{"formula": "Pd8Au2Sn", "sg": "C2/m, No. 12", "xc": "r²SCAN", "Pd 4d partial density of states at the Fermi level per eV per Pd atom": 0.71, "Au 5d partial density of states at the Fermi level per eV per Au atom": 0.17, "Sn 5s partial density of states at the Fermi level per eV per Sn atom": 0.090, "Sn 5p partial density of states at the Fermi level per eV per Sn atom": 0.19}
{"formula": "C10H16ClNO", "sg": "P21", "xc": "r²SCAN+rVV10", "m*_DOS (electrons) [m₀]": 3.2, "effective density of states at the conduction band edge at 300 K [per cm³]": 1.4e+20, "energy offset of the second conduction band from the first [eV]": 0.36, "mh* [m₀]": 5.0, "mh* (DOS) [m₀]": 5.9, "NV (300 K) [per cm³]": 3.6e+20}
{"formula": "FeNiPt", "sg": "Cc", "xc": "r²SCAN", "Fe 3d orbital occupancy per atom": 6.5, "EF-referenced center of mass of the occupied Fe 3d partial DOS [eV]": -3.48, "Ni 3d orbital occupancy per atom": 8.8, "EF-referenced center of mass of the occupied Ni 3d partial DOS [eV]": -1.89, "Pt 5d orbital occupancy per atom": 9.1, "EF-referenced center of mass of the occupied Pt 5d partial DOS [eV]": -3.92}
{"formula": "Ag2OF3", "sg": "P-1, No. 2", "xc": "r²SCAN+rVV10", "elastic constant C44 [GPa]": 15.5, "elastic constant C55 [GPa]": 11.6, "elastic constant C66 [GPa]": 18.5, "elastic constant C14 [GPa]": -2.2, "elastic constant C15 [GPa]": 1.6, "elastic constant C16 [GPa]": 7.6}